{"formula": "Sc4Cu2AgGa", "sg": "R-3m", "xc": "r²SCAN", "mean interband ε2 from 800 to 2500 nm": 13}
{"formula": "tetragonal Pt2 Zr1", "sg": "I4/mmm", "xc": "r²SCAN", "mean interband ε2 from 800 to 2500 nm": 23}